DFT results

Crystal  Case  Functional  Remark  Thermodynamic energy threshold E_thr at 0 K [eV]
gas-phase ion-pair formation e⁻ + PhPO3H2 → C6H6O2P⁺ (SMILES O=[P](O)c1ccccc1) + OH⁻ + e⁻  parent molecule: phenylphosphonic acid  r²SCAN-D4//ωB97X-D3(BJ)  not checked against measurements  10.12
gas-phase ion-pair formation e⁻ + WO2(NMe2) → WO(NMe2)⁺ + O⁻ + e⁻  -  r²SCAN-D4//ωB97X-D3(BJ)  not checked against measurements; a ground state's spin is unsure  13.33
the gas-phase ion-pair formation e⁻ + WF6(NHMe2) → WF6⁻ + HNMe2⁺ + e⁻  -  r²SCAN-D4//ωB97X-D3(BJ)  not checked against measurements  5.95
gas-phase ion-pair formation e⁻ + HfF(NMe2)3 → HfF(NMe2)2⁺ + NMe2⁻ + e⁻  -  B2GP-PLYP-D3(BJ)//ωB97X-D3(BJ)  not checked against measurements  9.63
gas-phase dissociative ionization e⁻ + SbH(NHMe)2 → SbH(NHMe) + NHMe⁺ (rearranged) + 2 e⁻  -  CCSD(T)//ωB97X-D3(BJ)  not checked against measurements  8.47
ionizing electron–AlH2(CF3) collision producing AlH2 + CF3⁺ + 2e in the gas phase  -  CCSD(T)//ωB97X-D3(BJ)  not checked against measurements  12.46
gas-phase dissociative electron attachment e⁻ + SnMe(OMe)3 → Sn(OMe)3 + CH3⁻  -  ωB97M-V//ωB97X-D3(BJ)  not checked against measurements  2.84
e + Zn(NiPr2) → Zn+ + NiPr2- + e (ion-pair production, gas phase)  -  B2GP-PLYP-D3(BJ)//ωB97X-D3(BJ)  not checked against measurements  9.10